Simulation summary

Q: What does rev-vdW-DF2 give for CH3-covered Al/Ir-terminated IrAl(110) (1.02 nm² cell)?
A: The work function (6.8 per nm²) is 4.67 eV, the mean Bader charge per adsorbate (6.8 per nm²) is -0.21 e, the work function (7.8 per nm²) is 4.68 eV, the mean Bader charge per adsorbate (7.8 per nm²) is -0.22 e, the work function (8.8 per nm²) is 4.48 eV and the mean Bader charge per adsorbate (8.8 per nm²) is -0.25 e.

Task: estimate the rev-vdW-DF2//r2SCAN+rVV10 result for originally adsorbate-free NiSi(010) (space group setting Pnma, shortest cell edge b) after an uptake of 7.1 H atoms/nm² (1.13 nm² cell) (remark: a rebuilt layer, which a real surface needn't reach; the starting surface has a lower form).
Answer: work function 5.04 eV and change in work function from the unmodified surface 0.17 eV

Task: estimate the rev-vdW-DF2//r2SCAN+rVV10 result for Mo(110) slab, initially bare, with Cl surface coverage of 14.3 atoms per square nanometre (0.84 nm² cell) (remark: a rebuilt layer, which a real surface needn't reach; r2SCAN+rVV10 missed its lab check on level shifts).
Answer: work function 5.76 eV and change in work function from the unmodified surface 0.99 eV

Task: estimate the DFT-r2SCAN result for a substrate-free layer, 3.96 nm thick, parallel to the (110) plane of tetragonal copper dialuminide [I4/mcm] (37 atomic layers, both faces Al-terminated and cut 1.35 Å above the next Al layer) (remark: this method missed its lab check on elements' work functions).
Answer: work function 4.50 eV

Task: estimate the PBEsol on rescaled r2SCAN geometries result for a free-standing 1.65 nm diameter [110] nanowire of MoSi2 [I4/mmm] (72 atoms per repeat, as Mo24Si48) (remark: this method missed its lab check on elements' work functions).
Answer: work function 4.45 eV

Q: What does rev-vdW-DF2 give for O adatom overlayer on Si-terminated WSi2(112) (tetragonal phase) (1.24 nm² cell) (remark: the surface itself rearranges; at best metastable in rev-vdW-DF2; may be far too high, as forms that rebuild the surface were set aside)?
A: The work function (19.3 per nm²) is 4.78 eV and the mean Bader charge per adsorbate (19.3 per nm²) is -1.55 e.

Q: What does PBEsol on rescaled r2SCAN geometries give for a substrate-free layer, 2.95 nm thick, parallel to the (110) plane of cubic ruthenium aluminide [Pm-3m] (14 atomic layers, with 7.9 O atoms/nm² adsorbed in an ordered layer on the top face) (remark: this method missed its lab check on elements' work functions)?
A: The work function (mean of the top and bottom faces) is 5.29 eV.

Task: estimate the RPBE on rescaled r2SCAN geometries result for a substrate-free layer, 1.07 nm thick, parallel to the (0001) plane of hexagonal ruthenium [P63/mmc] (5 atomic layers, with 7.9 Cl atoms/nm² adsorbed in an ordered layer on the top face) (remark: this method missed its lab check on elements' work functions).
Answer: work function (mean of the top and bottom faces) 4.86 eV

Task: estimate the r2SCAN+rVV10 result for pseudomorphic Nb on bare TaC(100) (2 monolayers) (remark: a stack has a lower form in a 2×2 cell).
Answer: work function 3.89 eV, shortest distance from the first layer to substrate C 2.19 Å, Bader charge per atom of the first layer 0.42 e, magnitude of the top layer's Hirshfeld spin moment per atom 0.00 μB and top layer's d-band centre relative to the Fermi level 0.76 eV

Q: What does rev-vdW-DF2 give for atomic I adlayer on W(110) (1.14 nm² cell)?
A: The work function (0.9 per nm²) is 4.71 eV, the mean Bader charge per adsorbate (0.9 per nm²) is -0.35 e, the work function (1.8 per nm²) is 4.46 eV, the mean Bader charge per adsorbate (1.8 per nm²) is -0.36 e, the work function (2.6 per nm²) is 4.30 eV and the mean Bader charge per adsorbate (2.6 per nm²) is -0.37 e.

Q: What does rev-vdW-DF2//r2SCAN+rVV10 give for initially bare Ir(111), after adsorbing 11.8 Cl per nm² (0.76 nm² cell) (remark: a rebuilt layer, which a real surface needn't reach; r2SCAN+rVV10 missed its lab check on level shifts)?
A: The work function is 6.60 eV and the change in work function from the unmodified surface is 0.83 eV.

Task: estimate the r2SCAN+rVV10 result for single Mo atom on suspended graphene with a hexavacancy (one C6 ring missing) whose 6 rim atoms are each saturated with one H (where it lands, in a periodic sheet of 72 atoms).
Answer: work function (on the atom's side) 3.82 eV